Relaxed structures from a DFT study of an ordered alloy with B on 1 of 6 Al sites in AlN (P63mc); wurtzite structure, neutral Al5BN6 cell of symmetry P31m, in shear on (10-10) along [-12-10]

They can include metastable forms, forms that only their symmetry keeps from distorting, and reference structures, such as a clean host or a free molecule. Many lattices were held, and may come from another functional.

The crystal with its guest (Al5BN6), relaxed in r2SCAN with the lattice free:
{"group": "P31m", "cell": {"a": 5.242, "c": 5.085}, "sites": [["Al", "2b", "1/3", "2/3", 0.005], ["Al", "3c", 0, 0.3432, 0.5059], ["B", "1a", 0, 0, 0.8262], ["N", "1a", 0, 0, 0.4992], ["N", "2b", "1/3", "2/3", 0.377], ["N", "3c", 0, 0.3084, 0.885]]}
